Computed values

orthorhombic intermetallic ScAu6Zn6 (Immm) was studied in r2SCAN meta-GGA, where its formation energy from the elements equals -0.35 eV atom⁻¹. monoclinic cesium magnesium uranium sulfide (Cs2MgU2S6) (C2/m) was studied in HSE06 hybrid DFT, where its calculated E_g equals 2.32 eV.